formula, symmetry, system, functional, remark, result
MoCoGa, "I4mm, tetragonal", "neutral point defect Mo_Ga, 27-atom cell, from the pure elements", SevenNet-l3i5 (machine-learned potential), doubtful: it relaxed to a cell whose proportions differ from the given one's by over 8%, E_form 0.40 eV
Mg2Cd2HgSeTe4, C2, -, r2SCANh, doubtful: it includes the strain energy of another functional's geometry, Cd4HgSeTe4–Mg4HgSeTe4 mixing energy (I-4 endmembers as reference) 0.240 meV per atom
AgGaTe2, "P2_1/c, monoclinic", "(010) facet, 12.2 Å film", SOGGA, -, valence band maximum below the vacuum level 5.14 eV
La2Nb2O5S2, I4/mmm, "N substituting for O (4-fold site), 10% N", r2SCAN, -, a-axis lattice constant 4.043 Å; unit-cell edge length c 23.04 Å; mean dopant-site bond length (CN = 2) 1.963 Å; relative change in volume per atom 0.223 %
ScIn3Al4N8, "P3m1, trigonal", "point defect Pb_In (site 3 of 3), 1 in 9", vdW-DF-C09, doubtful: it includes the strain energy of another functional's geometry, ΔE_sub 2.34 eV
LaZrPd6, "P4/mmm, tetragonal", "neutral point defect V_Pd (next to 8 Pd and 4 Zr), 32-atom cell", LDA, -, mean density of states in a window of roughly ±0.4 eV centred on EF 0.207 states/eV per atom
La2NiGa8, Cmmm, "Sc substituting for La, 1 in 6", mBEEF, -, mean density of states in a window of roughly ±0.4 eV centred on EF 0.400 states/eV per atom
IrNiCu2, "P4mm, tetragonal", "(110) facet, 5.5 Å film", MGGAC, -, work function φ 4.92 eV
FrNa2Bi, -, "(010) film, about 8 Å thick (on the ordered crystal's own axes), with K for the outermost Na", HSE06, -, theoretical Eg (direct) 0.354 eV
Mg2ScTi3S8, "R-3m, rhombohedral", "point defect As_S (next to 1 Mg and 3 Ti), 1 in 16", LDA, "doubtful: the average over energy may be far from the value at the Fermi level itself, and can even change the other way", mean density of states in a window of roughly ±0.4 eV centred on EF 0.662 states/eV per atom
β′-Mg9Si5, -, "point defect Sn_Mg (4-fold site), 1 in 18", r2SCAN, -, a-axis lattice constant 7.196 Å; unit-cell edge length c 12.31 Å; mean dopant-site bond length (CN = 4) 2.833 Å; relative change in volume per atom 1.274 %
ZnPbTi4N2, "P-6m2, hexagonal", "point defect O_N, 25% O", r2SCAN+rVV10, -, a-axis lattice constant 3.094 Å; unit-cell edge length c 13.42 Å; mean dopant-site bond length (CN = 6) 2.105 Å; relative change in volume per atom 0.116 %
W3MoSe3Te5, "P3m1, trigonal", "point defect Sb_W (next to 6 Se), 1 in 9", r2SCAN+rVV10, -, a-axis lattice constant 3.512 Å; unit-cell edge length c 27.39 Å; mean dopant-site bond length (CN = 6) 2.780 Å; relative change in volume per atom 2.984 %
La2Ir3PdAl4, "P-4m2, tetragonal", "point defect Pt_Pd, 1 in 4", HSE06, -, mean density of states in a window of roughly ±0.4 eV centred on EF 0.488 states/eV per atom
FeIr4Zn, -, "thin (110)-oriented layer, about 8 Å thick", r2SCAN, not the ground state, mean density of states in a window of roughly ±0.2 eV centred on EF 0.997 states/eV per atom; DOS spin polarization near EF 0.79 %; largest local magnetic moment (spin contribution) 3.341 μ_B
CaMgP2Se6, -, "neutral point defect Mg_Se in a sheet, 30-atom cell", HISS, doubtful, conduction band minimum below the vacuum level 4.29 eV